With HSE06, we obtain for trigonal CoPtNi2Si5 in P3m1 an electronic DOS in a window of about ±0.4 eV centered on the Fermi energy of 0.276 states/eV per atom.

With HSE06, we obtain for a neutral Cu-on-Au antisite in AuCu3Sn4 in P-3m1 (48-atom cell) an electronic DOS in a window of about ±0.4 eV centered on the Fermi energy of 0.289 states/eV per atom.

Calculations on a Mn-on-vanadium substitution (Mn_V) in tetragonal VW2 in I4/mmm (site fraction 1/9) with LDA yield an electronic DOS in a window of about ±0.4 eV centered on the Fermi energy of 0.491 states/eV per atom.

With HSE06, we obtain for ZrTiV3Ir in R3m an electronic DOS in a window of about ±0.4 eV centered on the Fermi energy of 0.394 states/eV per atom and a ΔH_mix relative to Zr2V3Ir (R-3m) and Ti2V3Ir (R-3m) of 9.521 meV/atom.

With HSE06, we obtain for a Mo-on-Nb substitution (Mo_Nb) (site 1 of 2) in monoclinic Hf2Nb3C5 in C2/m (site fraction 1/9) an electronic DOS in a window of about ±0.4 eV centered on the Fermi energy of 0.220 states/eV per atom.

With HSE06, we obtain for tetragonal La2PdNi3As4 in P-4m2 an electronic DOS in a window of about ±0.4 eV centered on the Fermi energy of 0.334 states/eV per atom.

With r²SCAN, we obtain for CaMgLaAg in P4mm an electronic DOS in a window of about ±0.4 eV centered on the Fermi energy of 0.816 states/eV per atom.

Calculations on an Al-on-Zn substitution (Al_Zn) in tetragonal K2NaZnF6 in I4/m (site fraction 1/4) with SG4 yield an electronic DOS in a window of about ±0.4 eV centered on the Fermi energy of 0.556 states/eV per atom.

With r²SCAN, we obtain for a neutral missing La atom (V_La) in tetragonal La2RuNi3Si4 in P-4m2 (30-atom supercell) an electronic DOS in a window of about ±0.4 eV centered on the Fermi energy of 0.447 states/eV per atom.

With HSE06, we obtain for hexagonal Mg3Y3CuSi2 in P-62m an electronic DOS in a window of about ±0.4 eV centered on the Fermi energy of 0.258 states/eV per atom.

Calculations on a neutral missing Ir atom (V_Ir) in trigonal BaIr2O6 in P-31m (27-atom supercell) with BLYP yield an electronic DOS in a window of about ±0.4 eV centered on the Fermi energy of 0.624 states/eV per atom.

Calculations on orthorhombic Sc3P in Pnma with TM yield an electronic DOS in a window of about ±0.4 eV centered on the Fermi energy of 1.023 states/eV per atom.